Crystal & Case & Functional & Remark & Apparent activation energy relative to the gas-phase reactant [eV] \\
\hline
Mo(C6H6)2* dissociation to Mo(C6H6)* + C6H6* on C6H6-precovered Mo(110) (1.1 C6H6 nm⁻²) & surface cell area 1.75 nm² & optB88-vdW//rev-vdW-DF2 & the same calculation in rev-vdW-DF2 missed its lab check on clean surfaces' barriers; the barrier may be too high, as the path starts above the reactants' lowest state; a lower path, on which other bonds change too, may exist; the path may rise further; any barrier to entering the layer is left out; only an estimate, as no saddle converged & -0.07 \\
dissociation of adsorbed CH3CH(CH3)CHC(CH3)CH3 into adsorbed CH3C(CH3)CHC(CH3)CH3 and H on Ru(10-11) & - & RPBE//rev-vdW-DF2 & - & 0.78 \\